DFT results

Formula	Space group	Theory	Result
boron sulfide (B2S3)	#167	r2SCAN+rVV10 shifted to the HSE06 gap	n_o(589 nm) 2.95; refractive index at 589 nm for light polarized along c 1.92
Ba8 Ga2 In1	#12	r²SCAN	magnetization 0.024 T; P(E_F) 83 %
Ag3 Al2 La1	#191	r²SCAN	free-carrier plasma frequency 4.46 eV; root-mean-square Fermi velocity 5.49 ×10⁵ m/s; ρ·λ 14.4 ×10⁻¹⁶ Ω m²; lowest Drude plasma frequency 4.01 eV; largest principal value of ω_p 5.25 eV; ρ_0λ along the best axis 11.2 ×10⁻¹⁶ Ω m²
Na2 O11 Ra4 W2	#38	r²SCAN	⟨q_Bader⟩(Na) 0.88 e; ⟨q_Bader⟩(Ra) 1.64 e; ⟨q_Bader⟩(W) 3.02 e; ⟨q_Bader⟩(O) -1.30 e